## NbV4Mn5 intermetallic (#123)
SevenNet-l3i5 (machine-learned potential) results
enthalpy of formation: -0.28 eV atom⁻¹